Within harmonic transition-state theory on r²SCAN+rVV10//rev-vdW-DF2, the ligand detachment step Mo(CH<sub>3</sub>C(O)CHC(CH<sub>2</sub>)O)(CH3COCHCOCH3)* → Mo(CH3COCHCOCH3)* + CH<sub>3</sub>C(O)CHC(CH<sub>2</sub>)O* on Mo(321) (acac: acetylacetonate) (remark: the same calculation in rev-vdW-DF2 missed its lab check on barriers; the barrier may be too low, as DFT didn't follow the whole path) is found to have a log10 of the forward rate constant in s⁻¹ (200 °C) of -4.6, a log10 of the forward rate constant in s⁻¹ (300 °C) of -1.4, a log10 of the forward rate constant in s⁻¹ (400 °C) of 0.9 and a log10 of the backward rate constant in s⁻¹ (300 °C, per site at unit coverages) of -8.4. Within harmonic transition-state theory on r²SCAN+rVV10//rev-vdW-DF2, SiCH3* + H* → CH4* + Si* on Co(0001) (remark: the same calculation in rev-vdW-DF2 missed its lab check on barriers) is found to have a log10 of the forward rate constant in s⁻¹ (200 °C, per site at unit coverages) of -11.3, a log10 of the forward rate constant in s⁻¹ (300 °C, per site at unit coverages) of -7.0, a log10 of the forward rate constant in s⁻¹ (400 °C, per site at unit coverages) of -4.0 and a log10 of the backward rate constant in s⁻¹ (300 °C, per site at unit coverages) of -0.4. the reaction Ni(EtCp)2* → Ni(cyclo[C(CHCH3)CHCHCHCH])(EtCp)* + H* on Ni-terminated δ-Ni2Si(100) (axes b < a < c) precovered with 22.9 Ni per nm² (1.57 nm² cell) was studied in harmonic transition-state theory on RPBE//rev-vdW-DF2 (remark: may be too fast, as any rise to the separated fragments isn't counted), where its log10 of the forward rate constant in s⁻¹ (200 °C) equals 9.5, its log10 of the forward rate constant in s⁻¹ (300 °C) equals 10.1, its log10 of the forward rate constant in s⁻¹ (400 °C) equals 10.5 and its log10 of the reaction probability per collision from the gas (300 °C) equals -5.7. Within harmonic transition-state theory on optB88-vdW//rev-vdW-DF2, decomposition of adsorbed Al(CH<sub>2</sub>CHCH<sub>2</sub>)(CH<sub>3</sub>) to adsorbed Al(CH<sub>2</sub>CHCH<sub>2</sub>) and adsorbed CH<sub>3</sub> on Al/Ni-terminated NiAl(110) (remark: the same calculation in rev-vdW-DF2 missed its lab check on barriers) is found to have a log10 of the forward rate constant in s⁻¹ (200 °C) of 5.4, a log10 of the forward rate constant in s⁻¹ (300 °C) of 6.7, a log10 of the forward rate constant in s⁻¹ (400 °C) of 7.6 and a log10 of the backward rate constant in s⁻¹ (300 °C, per site at unit coverages) of 12.1. Within harmonic transition-state theory on r²SCAN+rVV10//rev-vdW-DF2, Ta(NH<sub>2</sub>)Cl* → Ta(NH<sub>2</sub>)* + Cl* on the N-terminated ε-TaN(10-11) surface (remark: the same calculation in rev-vdW-DF2 missed its lab check on barriers) is found to have a log10 of the forward rate constant in s⁻¹ (200 °C) of 4.9, a log10 of the forward rate constant in s⁻¹ (300 °C) of 6.2, a log10 of the forward rate constant in s⁻¹ (400 °C) of 7.2 and a log10 of the backward rate constant in s⁻¹ (300 °C, per site at unit coverages) of 8.7. Within harmonic transition-state theory on RPBE//rev-vdW-DF2, *CH<sub>3</sub>CH<sub>2</sub>O → *CH<sub>3</sub>CHO + *H over Ru(0001) is found to have a log10 of the forward rate constant in s⁻¹ (200 °C) of 5.0, a log10 of the forward rate constant in s⁻¹ (300 °C) of 6.4, a log10 of the forward rate constant in s⁻¹ (400 °C) of 7.3 and a log10 of the backward rate constant in s⁻¹ (300 °C, per site at unit coverages) of 7.4. the reaction acac* + HI* → Hacac* + I* on Ir(111) (Hacac: acetylacetone (enol), acac: acetylacetonate) was studied in harmonic transition-state theory on r²SCAN+rVV10//rev-vdW-DF2 (remark: the same calculation in rev-vdW-DF2 missed its lab check on barriers; the path may rise further; only an estimate, as no saddle converged), where its log10 of the forward rate constant in s⁻¹ (200 °C, per site at unit coverages) equals 5.3, its log10 of the forward rate constant in s⁻¹ (300 °C, per site at unit coverages) equals 6.6, its log10 of the forward rate constant in s⁻¹ (400 °C, per site at unit coverages) equals 7.5 and its log10 of the backward rate constant in s⁻¹ (300 °C, per site at unit coverages) equals -7.8. the reaction cyclo[CH2CHCHCHCHCHCHCH]* + O* → cyclo[CHCHCHCHCHCHCHCH]* + OH* on Cu(111) was studied in harmonic transition-state theory on rev-vdW-DF2 (remark: this method missed its lab check on barriers), where its log10 of the forward rate constant in s⁻¹ (200 °C, per site at unit coverages) equals 9.2, its log10 of the forward rate constant in s⁻¹ (300 °C, per site at unit coverages) equals 9.9, its log10 of the forward rate constant in s⁻¹ (400 °C, per site at unit coverages) equals 10.4 and its log10 of the backward rate constant in s⁻¹ (300 °C, per site at unit coverages) equals 3.1.